Simulation summary

formula & theory & gate bias [V] & CET [nm] \\
\hline
H/Si2/methyl film carrying 1.65×10¹³ holes/cm² under 3% compression & Quantum ESPRESSO (PBE, charged gate) & -1.19 & 1.70 \\